DFT results

r²SCAN predicts that Zn2Co2N [P4/mmm] (remark: doubtful: the cell and its end members may not have kept one structure) has a ΔE$_{mix}$ vs. Pm$\bar{3}$m Co$_{4}$N and Pm$\bar{3}$m Zn$_{4}$N of -65.59 meV/atom.

r²SCAN gives antiperovskite Co$_{3}$ZnN (remark: doubtful: the cell and its end members may not have kept one structure) a ΔE$_{mix}$ vs. Pm$\bar{3}$m Co$_{4}$N and Pm$\bar{3}$m Zn$_{4}$N of -211.7 meV/atom.